Computed values

Within HSE06-D3(BJ)//r2SCAN+rVV10, the reaction O-H* + WF6 → O-WF5* + HF (first ligand exchange) on amorphous SiO2 with 4.1 OH per nm² (1.45 nm² cell) (remark: r2SCAN+rVV10 missed its lab check on barriers; one patch of a glass that a learned potential made) is found to have an E_act from the largest minimum-to-saddle rise of 0.75 eV, a transition-state energy relative to the separated reactants of 0.10 eV and a barrier of the reverse reaction (largest minimum-to-saddle energy rise) of 0.51 eV. Within HSE06-D3(BJ)//r2SCAN+rVV10, the etch step (*Si)(*SiH)2Si(OCH3) + HCl(g) → (*Si)(*SiH)SiCl(OCH3) + *SiH2 (HCl breaking the Si-Si chain bond) on Si(110), with one H on each top Si atom (1.25 nm² cell) (remark: r2SCAN+rVV10 missed its lab check on barriers) is found to have an activation barrier relative to the adsorbed reactants of 1.70 eV, a transition-state energy relative to the separated reactants of 1.45 eV, a reverse activation barrier of 1.19 eV and an overall reaction barrier, taken as the greatest climb from any state to one after it of 1.70 eV. The etch step (*N)2(*NH)Si(NH2) + HF(g) → (*N)2(*NH)SiF + NH3(g) (HF replacing NH2) on amorphous Si3N4 with 4.3 NH2 and 4.3 NH per nm² (at the Si that starts bonded to N at 1.71, N at 1.71, N at 1.81 and N at 1.85 Å, whose 1.71 Å bond breaks, 1.16 nm² cell) was studied in HSE06-D3(BJ)//r2SCAN+rVV10 (remark: r2SCAN+rVV10 missed its lab check on barriers; a proton is already shared or passed in the adsorbed state; its edge-sharing tetrahedra may be unusually reactive; one patch of a glass that a learned potential made; one site of one small amorphous model; other bonds change too; the surface is metastable, as it has a lower form), where its activation barrier relative to the adsorbed reactants equals 1.08 eV. The reaction O-H* + SiH2(NMe2)2 → O-SiH2(NMe2)* + HNMe2 (first ligand exchange) on (0001) surface of α-Al₂O₃, hydroxylated with 15.3 bridging OH per nm² (calculated in a cell of 1.37 square nanometers) was studied in RPBE//r2SCAN+rVV10 (remark: r2SCAN+rVV10 missed its lab check on barriers), where its energy barrier relative to the adsorbed reactants equals 0.91 eV, its transition-state energy relative to the separated reactants equals 1.53 eV, its back-reaction barrier from the surface-bound products equals 1.35 eV and its overall energy barrier including desorption (largest rise from any state to a subsequent one) equals 1.53 eV. Within r2SCAN+rVV10, the etch step (*Ge)GeH3 + *Ge-H → *Ge + *Ge + GeH4(g) (GeH4 leaving, with a neighbour's H; once the site has reacted with 2 H2) on slab of Ge(111) whose top-layer atoms are each capped with one H (computational cell spanning 1.25 nm² in the surface plane) (remark: this method missed its lab check on barriers) is found to have an E_a of 1.25 eV.